DFT results

Within r²SCAN+rVV10, hexagonal Mn₃N (P6₃22, hexagonal) is found to have a mean atomic volume of 11.6 A^3/atom.
Within r2SCAN, SmBi3O6 (Ia-3) (remark: 4f levels left out) is found to have a calculated E_gap of 2.96 eV.
tetragonal Ta₄CoBe (103) (I422, tetragonal) (spin-paired calculation) was studied in r2SCAN, where its surface energy per unit area equals 2.99 J/m2.
Within HSE06+TS (on r²SCAN+rVV10's structures), monoclinic CrNbTe₅ (P2₁/m, monoclinic) (scheme: MBD-FI, parts: layers) is found to have an interlayer binding energy at the HSE06+TS level of 28.3 meV/Å^2.